Calculations on K2Tl8Se5 [P1, no. 1] with r2SCAN+rVV10 yield a bulk modulus of 21 GPa.
Calculations on BaTiO3 [P41, no. 76] with r2SCAN yield a static dielectric constant of 45.8. Experimentally, BaTiO3 (P4mm) has a static permittivity of 1200 (at 1 MHz).
Calculations on Hg3S2 [C2/m, no. 12] with r2SCAN+rVV10 yield a calculated least direct gap of 1.30 eV.
Calculations on perovskite BaZrS3 with r2SCAN yield a density of 4.29 g/cm³, an energy above competing phases of -26 meV/atom and a cohesive energy of 5.46 eV/atom.